[r²SCAN] RbScS2 (R-3m): total magnetic moment per atom = 0.0 μB/atom